1. clean W(110), reaction Mo(MeCp)(CO)2(NO) → O* + C8H7MoNO2* (Mo(MeCp)(CO)2(NO) = dicarbonyl(methylcyclopentadienyl)(nitrosyl)molybdenum), cell footprint 1.13 nm², gas pressure set to 10 Pa: transition-state theory on rev-vdW-DF2//r2SCAN+rVV10 (remark: this method missed its lab check on sticking probabilities; an upper limit; no saddle was found) log10 of the reaction probability per surface collision at 250 °C 0.0
2. a-InGaZnO (In:Ga:Zn = 1:3:2), 12 In atoms, defect-free, melt-quenched sample 3: r2SCAN (remark: such values missed their lab check, which had only other elements; a learned potential made the glass) average magnitude of the ¹¹⁵In quadrupole coupling constant C_Q over all In atoms 176 MHz, site-averaged magnitude of the ¹¹⁵In NMR quadrupolar coupling C_Q (6 sites with 5 O in the first coordination shell) 195 MHz, site-averaged magnitude of the ¹¹⁵In NMR quadrupolar coupling C_Q (6 sites with 6 O in the first coordination shell) 158 MHz
3. cyclo[CH(O)CH2CHCHCHCH]* + * → cyclo[CCH2CH(O)CHCHCH]* + H* over Mo(110): r2SCAN+rVV10//rev-vdW-DF2 (remark: the same calculation in rev-vdW-DF2 missed its lab check) barrier height from the adsorbed reactant to the transition state 0.65 eV
4. wurtzite Al0.83Sc0.17N with compensating vacancies on 2.08% of the cation sites and compensating vacancies on 2.08% of the N sites, stress-free, one quasi-random Al39Sc8N47 cell: r2SCAN+rVV10 static dielectric constant perpendicular to c at fixed strain 8.86, static dielectric constant along c at fixed strain 11.48
5. single O atom interacting with a perfect free-standing graphene monolayer: RPBE-D3(0) on r2SCAN+rVV10 geometries (remark: r2SCAN+rVV10 missed the one such barrier measured; bonds of the sheet break open; partly strain, at r2SCAN+rVV10's lattice constant) ΔE from the free atom to the saddle point for through-sheet diffusion 3.41 eV, energy relative to ½ O2 (at the transition state for passing through) 6.30 eV
6. clean Rh(111), surface Rh atom (bonded to 9 Rh, and to C and 2 Co of the adsorbate; level with the adsorbate-free surface's top heavy atom) beside reacted dicobalt hexacarbonyl tert-butylacetylene (split into C10H10Co2O4 (on Rh) and 2 × CO (on Rh)), adsorption density 1.01 nm⁻²: PBEsol ΔSCF on r2SCAN+rVV10 geometries (remark: its lab check passed, but had no case like this; other products may be lower) BE(Rh 3d5/2) relative to the Fermi edge with single-line experimental calibration 307.25 eV, Rh 3d5/2 BE shift from the substrate signal 0.03 eV
7. glassy GeS2, reaction S-S + HF → S-F + H-S of one molecule with one S-S bond, at one 2.02 Å bond picked for a low product and as typical, with the attacked S bonded to 1 S and 1 Ge, and the leaving S to 1 S and 1 Ge at an angle of 105° to the bond: r2SCAN on r2SCAN+rVV10 geometries (remark: not checked against measurements; a learned potential made the glass) reactant complex energy with respect to the isolated molecule and the empty glass -0.24 eV
8. F-doped silicon oxide (SiOF) with 7 at.% F (amorphous Si36F8O68 model), reaction Si-F + H2 → Si-H + HF of one molecule with one Si-F bond, for one representative 1.58 Å bond, attacked Si with Si–F 1.58 Å and Si–O 1.60, 1.61 and 1.61 Å, leaving F bonded to 1 Si: r2SCAN on r2SCAN+rVV10 geometries (remark: barely checked against measurements; the glass is a bond-switching model; probably about 0.2 eV too low, to judge by coupled cluster on molecules) energy of the transition state with respect to the separated reactants (free molecule and glass) 2.67 eV, barrier to reaction from the molecule's energetically most favourable state beside the bond 2.69 eV
9. gas-phase reaction ZrCl4(NH3) → ZrCl4 + NH3: a collision-limit estimate on ωB97M(2)//PBE0-D3(BJ) (remark: not checked against measurements) log10 of the upper limit to the high-pressure-limit rate constant (s⁻¹) at 200 °C 6.6, log10 of the upper limit to the high-pressure-limit rate constant (s⁻¹) at 300 °C 8.4, log10 of the upper limit to the high-pressure-limit rate constant (s⁻¹) at 400 °C 9.6
10. hafnium zirconate (HfZrO4) (No. 7), Cu substitutional on Hf (Cu_Hf), polar orthorhombic phase, Hf and Zr in alternate (001) planes, charge -2, spin 1/2, about C1 symmetry, nucleus: O with 1 Cu at 2.11 Å, 2 Zr at 2.13 to 2.23 Å and 1 Hf at 2.21 Å, 2.11 Å from the atom with the most spin: PBEsol on HSE06 geometries ¹⁷O isotropic hyperfine coupling constant -31.3 MHz, ¹⁷O anisotropic hfi parameter (A∥ − a)/2 -11.7 MHz, ¹⁷O CQ 1.42 MHz, Voronoi atomic spin population ρ 0.072 electrons
11. native copper oxide modeled as Cu2O(100) with 5.6 bridging OH nm⁻², MoCl5 adsorbed on a full inhibitor layer of ethanol (bound by EtOH + OH* → C2H5O* + H2O; 5.6 per nm²), A = 1.43 nm² per cell: rev-vdW-DF2//r2SCAN+rVV10 (remark: not checked against measurements; the adsorbed precursor is ionized, so this holds only at about one per cell) molecular E_ads, negative for exothermic adsorption -0.85 eV
12. monoclinic hafnium(IV) oxide (No. 14), Ir interstitial defect (Ir_i), overall spin moment 1 μB when the defect charge is 0, 0 μB when it is -1, metastable arrangement when it is -1: HISS (remark: one charge is never the lowest (negative U)) generalized coordinate change ΔQ, charge states 0/-1 3.77 amu^½ Å, largest atomic displacement between the 0 and -1 charge states 0.29 angstrom
13. bare MgO(100), etch step SF4(g) → F (on 1 Mg) + SF3 (on 2 Mg and 1 O) (SF4 breaking its S-F bond), 1.41 nm² cell: RPBE//r2SCAN+rVV10 (remark: not checked against measurements) product energy relative to the separated reactants -0.07 eV
14. amorphous InGaZnO4 (cooled at 3 K/ps), O atom (bonded to 1 Ga and 3 Zn; 2.87 Å from the defect) at an O vacancy (charge 0; the missing O was bonded to 1 Ga and 3 Zn; nearest metals Ga at 1.6 Å, Zn at 1.8 Å, Zn at 1.8 Å, Zn at 3.1 Å and Ga at 3.4 Å): r2SCAN (remark: such values missed their lab check; a learned potential made the glass) ¹⁷O quadrupolar coupling constant C_Q 1.68 MHz, quadrupole asymmetry parameter η 0.18
15. wurtzite-type Al0.83Sc0.17N with indium substituted on 16.7% of the cation sites, fully relaxed, single Al32Sc8In8N48 SQS: r2SCAN piezoelectrically stiffened longitudinal sound velocity along the c axis 8.65 km s⁻¹
16. CO adsorbed on β-Si3N4(0001) with 6.0 F and 6.0 NH per nm², coverage 0.67 per nm², intact: r2SCAN+rVV10 (remark: not checked against measurements) adsorbate binding energy Eb (more negative = stronger binding) -0.18 eV
17. H interstitial in 3:2:1 (In:Ga:Zn) amorphous In-Ga-Zn oxide, averaged over sites, Fermi level at EC, chemical potential from ½H2: DD-PBE0 (remark: a learned potential made the glass; not checked against measurements) energy of formation for charge state +1 -0.46 eV, formation energy E_form at net charge -1, using only hydride-type structures at net charge -1 0.86 eV
18. wurtzite-structure AlN containing 4.17 at.% lithium and 8.33 at.% hafnium relative to total cations, fully relaxed, single Al42Hf4Li2N48 SQS: r2SCAN+rVV10 (remark: not checked against measurements) a-axis length 3.152 angstrom, lattice constant c 4.998 angstrom
19. thermal ALD of RhAl on Al/Rh-terminated RhAl(110) from Rh(Me-amd)(CO)2, then Al(CH3)3, then H2, doses: 10 Pa for 2 s then 100 Pa for 10 s then 100 Pa for 10 s, with 5 s purges, Me-amd: N,N'-dimethylacetamidinate: a mean-field microkinetic model on RPBE//rev-vdW-DF2 (worse than guessing on published processes) (remark: this model missed its lab check; growth from the precursor alone may be false; the precursor already loosens a ligand as it lands; the model has no sink for the precursor's carbon, so any that stays limits growth; unlimited, CVD-like growth from an endless supply of gas, off the film's composition, with solid C favoured) net Al loading per cycle at T = 100 °C 0.00 atoms/nm², net Rh loading per cycle at T = 100 °C 2.4 atoms/nm², net Al loading per cycle at T = 200 °C 0.00 atoms/nm², net Rh loading per cycle at T = 200 °C 590 atoms/nm², net Al loading per cycle at T = 300 °C 0.00 atoms/nm², net Rh loading per cycle at T = 300 °C 9400 atoms/nm²
20. aqueous species CrCl5(H2O)²⁻, octahedral, S = 3/2: B3LYP-D4/C-PCM with 12 explicit outer waters mean length of the Cr–Cl bonds 2.394 angstrom, average chromium–water bond length 2.021 angstrom, number of hydrogen bonds accepted from the solute by outer-shell water molecules 2, number of hydrogen bonds donated to the solute by outer-shell water molecules 9
21. 4-layer stack of BN in Ab Bc Ab Bc stacking, stacking written from the bottom layer up, anion sites capitalized, field-effect doping with two symmetric gates, 300 K electronic temperature, no relaxation upon doping: rev-vdW-DF2 (remark: not checked against measurements) fractional carrier population of layer 3 from the bottom at a p-type doping of 1×10¹³ cm⁻² 0.30, fractional carrier population of layer 4 from the bottom at a p-type doping of 1×10¹³ cm⁻² 0.15, fractional carrier population of layer 1 from the bottom at a p-type doping of 0.3×10¹³ cm⁻² 0.55, fractional carrier population of layer 2 from the bottom at a p-type doping of 0.3×10¹³ cm⁻² 0.07, fractional carrier population of layer 3 from the bottom at a p-type doping of 0.3×10¹³ cm⁻² 0.31, fractional carrier population of layer 4 from the bottom at a p-type doping of 0.3×10¹³ cm⁻² 0.07
22. the gas-phase ion-pair formation e⁻ + AlMe(nBu) → Al(nBu)⁺ + CH3⁻ + e⁻: r2SCAN-D4//ωB97X-D3(BJ) (remark: not checked against measurements) 0 K thermochemical limit for the reaction 9.11 eV
23. Ta-Pd compound TaPd2 (No. 71): RPBE (remark: not checked against measurements) specific Sharvin conductance, (001) plane 0.481 ×10¹⁵ S/m², specific Sharvin conductance, (100) plane 0.891 ×10¹⁵ S/m², specific Sharvin conductance, (010) plane 0.859 ×10¹⁵ S/m², specific Sharvin conductance, (110) plane 0.874 ×10¹⁵ S/m², specific Sharvin conductance, (101) plane 0.877 ×10¹⁵ S/m², specific Sharvin conductance, (011) plane 0.808 ×10¹⁵ S/m²
24. Pd(CO)3⁺ + CO dissociation channel of isolated Pd(CO)4⁺: ωB97M-V//ωB97X-D3(BJ) (remark: not checked against measurements) energy of dissociation at 0 K 0.54 eV